Task: estimate the DFT-PBE result for WO3 (space group P4/nmm).
Answer: elastic constant C33 165.0 GPa and elastic constant C44 56.73 GPa

Task: estimate the SevenNet-0 (machine-learned potential) result for cubic perovskite CaNbO3 (space group Pm-3m) (remark: without LO-TO splitting).
Answer: top optical phonon 611 cm-1

Q: What does SevenNet-l3i5 (machine-learned potential) give for Ge2ZrTiO6 (space group P4/mmm)?
A: The volume is 13.1 Å³/atom.

Task: estimate the AM05 result for SrSiSb (space group R3).
Answer: volume 29.3 Å³/atom

Q: What does DFT-PBEsol give for PdNi (space group R-3m) (+1% biaxial strain in the (0001) plane)?
A: The net moment is 0.54 μB/atom.

Q: What does DFT-PBEsol give for Cd2SeTe (space group P3m1)?
A: The shear modulus (Hill average) is 14.06 GPa, the Young's modulus (Hill average) is 38.28 GPa, the elastic constant C11 is 65.90 GPa, the elastic constant C12 is 38.25 GPa and the elastic constant C13 is 32.36 GPa.

Q: What does DFT-PBE give for WZrSSe3 (space group P3m1) (remark: doubtful)?
A: The density of states within about 0.2 eV of the Fermi level is 0.183 states/eV per atom.

Q: What does DFT-r2SCAN give for AgMg2GaSe4 (space group Pmn21)?
A: The computed band gap is 2.06 eV.